{"compound": "product complex of the gas-phase silylation Cu(dmap)2 + Si2H6 → Cu(SiH3)(dmap) + SiH3OCH(CH2N(CH3)2)(CH3)", "system": "doublet; dmap: 1-dimethylamino-2-propoxide", "method": "ωB97X-D3(BJ)", "Cu-N distance (bond that the reaction breaks) [Å]": 2.17, "Cu-N Mayer bond order (bond that the reaction breaks)": 0.35, "Si-Si distance (bond that the reaction breaks) [Å]": 3.96, "Si-Si Mayer bond order (bond that the reaction breaks)": 0.02, "Cu-Si distance (bond that the reaction forms) [Å]": 2.35, "Cu-Si Mayer bond order (bond that the reaction forms)": 0.90}
{"compound": "Ge (Fd-3m) with Be on 1.56% of the Ge sites (6.8×10²⁰ cm⁻³)", "system": "periodic array of neutral dopants, at the undoped r2SCAN lattice, no spin-orbit coupling, conduction band edge taken at L", "method": "DFT-r2SCAN", "remark": "not checked against measurements", "number of free holes per dopant": 2}
{"compound": "an antiparallel bilayer of boron phosphide with its upper layer shifted 5/12 of the cell's long diagonal from Ab Ac stacking", "system": "sites lettered from the bottom, anions in capitals, Ab Ba is at 1/3", "method": "r2SCAN+rVV10", "remark": "not checked against measurements", "energy relative to Ab Ba stacking [meV per unit cell]": -3.73, "interlayer spacing between the facing atomic planes [Å]": 3.996}
{"compound": "shorted capacitor of wurtzite Al0.67Sc0.33N (0001) on Pt(111) and under W-ended WN(0001)", "system": "8 cation planes thick, ordered alloy with zigzag chains of the rarer cation, fcc Pt and NiAs-type WN strained to fit the film, abrupt single-domain model, at the top electrode", "method": "spin-polarized r2SCAN+rVV10 on geometries relaxed without spin", "remark": "the same calculation in r2SCAN+rVV10 missed its lab check; includes any change in the interface's bonding", "change in the electron barrier on polarization switching (pointing away from the electrode minus toward it) [eV]": -0.78}
{"compound": "single O vacancy in the near-interface region of an amorphous SiO2/(-201)-oriented β-Ga2O3 structure", "system": "2.9 Å from interface 1 on the β-Ga2O3 side, 4-fold Ga-coordinated site", "method": "DFT-HSE06", "remark": "one site in one model; not converged with the cell's size; this method missed its lab check", "transition level above valence band of amorphous SiO2 (0/-2) [eV]": 4.56, "transition level below conduction band of amorphous SiO2 (0/-2) [eV]": 2.91}
{"compound": "H2* → 2 H* on Al-terminated Al3Ta(110) at 15.8 Ta nm⁻² precoverage", "system": "A = 1.4 nm²", "method": "optB88-vdW//rev-vdW-DF2", "remark": "the same calculation in rev-vdW-DF2 missed its lab check on clean surfaces' barriers; it binds differently on the clean surface", "energy of the transition state less that on the clean surface, both relative to the gas [eV]": -1.29}
{"compound": "ligand-exchange pathway from MoF5 + SiH2Cl2 to MoHF4 + SiHCl2F in the gas phase", "method": "r2SCAN-D4//ωB97X-D3(BJ) (ωB97X-V for some structures)", "remark": "not checked against measurements", "activation enthalpy at 298 K (from separated reactants, doublet path) [kJ/mol]": 27.2}
{"compound": "Zr-alloyed PbTiO3 perovskite with 4 Zr on the Ti sublattice per 8 formula units", "system": "monoclinic Cc, single special quasirandom structure at zero stress, pseudocubic axes a ≤ b ≤ c", "method": "r2SCAN+rVV10", "remark": "this method missed its lab check; the cell is polar, so this may be a frozen ferroelectric's response", "soft-mode frequency along a [cm-1]": 45, "soft-mode frequency along b [cm-1]": 76, "soft-mode frequency along c [cm-1]": 76, "soft-mode share of the ionic permittivity along a": 0.28, "soft-mode share of the ionic permittivity along b": 0.32, "soft-mode share of the ionic permittivity along c": 0.32}
{"compound": "β-ZrF4(100) with one ZrF4 adunit", "system": "reaction Zr* + F* + SiI4(g) → ZrI* + SiFI3(g) at the added Zr atom (originally bonded to 6 F), cell area 1.54 nm²", "method": "r2SCAN+rVV10", "remark": "not checked against measurements", "reaction energy of the ligand's uptake [eV]": -0.18}
{"compound": "β-Ga2O3", "system": "tin–lithium defect pair (Sn(Ga)–Li(Ga)), charge 0, spin 1/2, on the Ga site with 6 O at a mean 2.00 Å and the Ga site with 6 O at a mean 2.00 Å, about C1 symmetry, nucleus: Sn with 6 O at 1.96 to 2.14 Å, part of the defect, 4.79 Å from the atom with the most spin", "method": "DD-PBE0 on HSE06 geometries", "net spin on the atom (in its Voronoi cell) [electrons]": 0.000}
{"compound": "a-In2O3", "system": "O atom (bonded to 3 In; 3.07 Å from the defect) at an O vacancy with one H 2.6 Å away (charge -1; as H on metal; the missing O was bonded to 4 In; the metals nearest to the vacant site are In at 1.8 Å, In at 2.1 Å, In at 2.3 Å, In at 3.0 Å and In at 3.9 Å)", "method": "DFT-r2SCAN", "remark": "not checked against measurements; a learned potential made the glass; it may ionize in a larger cell; metals trap two of the electrons, and in HSE06 such forms are almost never as stable as charge +1; without the cell's charged background, about 0.2 eV higher per unit of positive charge; with the core hole its sign may differ", "initial-state O 1s binding-energy shift (relative to its element's mean in the defect-free film) [eV]": -0.50, "initial-state O 1s binding-energy shift (relative to the same atom without the defect) [eV]": 0.19}
{"compound": "InGaZnO4", "space_group": "P2/m", "system": "vacancy–tin defect pair (V(Zn)–Sn(In)), cation-ordered model, 6-fold O-coordinated In site, mean neighbour distance 2.19 Å, spin moment 1 μB at charge 0 and 0 μB at charge -1", "method": "DD-r2SCAN", "remark": "one charge is never the lowest (negative U)", "mass-weighted displacement ΔQ between the charge states (0/-1) [amu^½ Å]": 4.20, "largest displacement of an atom between the charge states (0/-1) [Å]": 0.29}
{"compound": "HfO2", "space_group": "P4_2/nmc", "system": "vanadium at the hafnium position", "method": "DFT-r2SCAN", "remark": "this charge state isn't settled", "Bader charge of the V atom (defect charge +1) [e]": 2.33, "Bader charge of the V atom (defect charge 0) [e]": 2.17, "Bader charge of the V atom (defect charge -1) [e]": 1.94, "Bader charge of the V atom (defect charge -2) [e]": 1.53, "Bader charge of the V atom (defect charge -3) [e]": 1.53, "Bader charge of the V atom (defect charge -4) [e]": 0.94}
{"compound": "A-type La2O3", "system": "oxygen–germanium defect pair (O(i)–Ge(La)), minimum-energy configuration at every charge state", "method": "DFT-r2SCAN", "remark": "not checked against measurements", "lowest principal value of the elastic dipole (positive if it expands the crystal) (charge -1, Fermi level at the valence band top) [eV]": 0.4, "middle principal value of the elastic dipole (positive if it expands the crystal) (charge -1, Fermi level at the valence band top) [eV]": 0.9, "highest principal value of the elastic dipole (positive if it expands the crystal) (charge -1, Fermi level at the valence band top) [eV]": 8.0}
{"compound": "TaN", "space_group": "P-62m", "system": "sulfur interstitial defect (S(i)), ground-state site, kick-out geometry with S on the N site, S neighbors: 5 Ta and 6 N, matrix N shifted off-lattice", "method": "DFT-r2SCAN", "remark": "rough, from a coarse k-mesh", "relaxation volume [Å³]": 16.5}
{"compound": "amorphous In-Ga oxide (In:Ga = 1:1)", "system": "In atom (bonded to 5 O; 3.10 Å from the defect) at an O vacancy holding one H (charge -1; as H on metal; the missing O was bonded to 3 In and 1 Ga; nearest metals Ga at 1.9 Å, In at 2.4 Å, In at 2.6 Å, In at 2.7 Å and In at 3.1 Å)", "method": "HSE06 on r2SCAN geometries", "remark": "such values missed their lab check, which had only other elements; a learned potential made the glass; it may ionize in a larger cell; metals trap two of the electrons, and in HSE06 such forms are almost never as stable as charge +1; includes a lasting rearrangement of the glass", "quadrupole coupling C_Q of ¹¹⁵In [MHz]": 303}
{"compound": "O vacancy with added F near the SiO2/Si(001) interface (model 3)", "system": "depth in a-SiO2 = 1.8 Å, relative to interface 1", "method": "HISS", "remark": "one site in one model; not checked against measurements", "binding energy (positive if bound) relative to a free F atom (Fermi level at the VBM of Si) [eV]": 5.38, "binding energy (positive if bound) relative to a free F atom (Fermi level at mid-gap of Si) [eV]": 4.68}
{"compound": "inward diffusion of F at the Al-terminated γ-TiAl(110) surface", "system": "indices of the four-atom cell, the most weakly bound atom of an adsorbed layer of 4.4 F atoms/nm² (3 per cell), with the others left on the surface, from its most stable site on the surface to that up to 2.15 Å deep", "method": "r2SCAN+rVV10 on rescaled rev-vdW-DF2 geometries", "remark": "not checked against measurements; the slab may have a lower magnetic state; the saddle leads to a state with another adatom moved", "overall barrier (without zero-point energy) [eV]": 2.57}
{"compound": "reaction 5 MoH2Cp2(g) + Si3H8(g) → Mo5Si3(s) + 10 CpH(g) + 4 H2(g)", "method": "ωB97M(2) with measured sublimation enthalpies and rev-vdW-DF2's formation energy of the solid", "remark": "the same calculation in ωB97M-V missed its lab check", "reaction enthalpy at 298 K [eV]": -2.57}
{"compound": "silylated alpha-cristobalite SiO2 (101) surface, 2.4 O-SiMe3 and 2.4 OH per square nanometer", "system": "etch step (*O)Si(CH3)3 + HF(g) + HF(g) → (*O)SiF(CH3)2 + CH4(g) + HF(g) (HF replacing CH3, with a second HF as the proton's relay), cell area 1.63 nm²", "method": "ωB97M-V//r2SCAN+rVV10 with a CCSD(T) cluster correction", "remark": "r2SCAN+rVV10 missed its lab check on barriers; a higher saddle may lie on the way", "activation barrier (from the adsorbed state) [eV]": 2.18, "transition-state energy (relative to the separated reactants) [eV]": 0.90, "reverse barrier (from the adsorbed products) [eV]": 3.09, "overall barrier (largest rise from any state to a later one, desorption included) [eV]": 2.18}
{"compound": "gaseous AuF2", "system": "name: gold difluoride", "method": "G0W0@ωB97X-D3(BJ)//ωB97X-D3(BJ)", "remark": "not checked against measurements", "binding energy of occupied level 1 (counted from the highest, with levels of like energy grouped) [eV]": 12.2, "binding energy of occupied level 2 (counted from the highest, with levels of like energy grouped) [eV]": 12.2, "binding energy of occupied level 3 (counted from the highest, with levels of like energy grouped) [eV]": 12.5, "binding energy of occupied level 4 (counted from the highest, with levels of like energy grouped) [eV]": 12.6, "binding energy of occupied level 5 (counted from the highest, with levels of like energy grouped) [eV]": 12.9, "binding energy of occupied level 6 (counted from the highest, with levels of like energy grouped) [eV]": 13.7}
{"compound": "surface reaction CH2CHCH_ads → C2H2_ads + CH2_ads on NiAl(100), Al termination", "method": "RPBE//rev-vdW-DF2", "activation barrier from the adsorbed reactant [eV]": 1.24}
{"compound": "S diffusion along the Σ3(111)[1-10] symmetric tilt GB in fcc Ir", "method": "DFT-PBEsol", "remark": "the same calculation in r2SCAN missed its lab check", "energy of the substitutional S above the most stable state of S there [eV]": 0.00, "energy of the pair of substitutional S and a vacancy on Ir sites above the most stable state of S there [eV]": 0.65}
{"compound": "PbZrO3", "space_group": "Pbam", "system": "gold at the lead position (Au(Pb)), at the 4h position with 8 O nearest neighbours, average bond length 2.73 Å", "method": "r2SCAN with HSE06 band edges", "remark": "spin-orbit coupling matters here, and is left out; less sure for a partly filled d or f shell; the host's gap is unsure; this method missed its lab check", "transition level above valence band (+3/+1) [eV]": 0.49, "transition level below conduction band (+3/+1) [eV]": 3.36, "transition level above valence band (+1/-1) [eV]": 1.29, "transition level below conduction band (+1/-1) [eV]": 2.56, "transition level above valence band (-1/-3) [eV]": 2.60, "transition level below conduction band (-1/-3) [eV]": 1.26}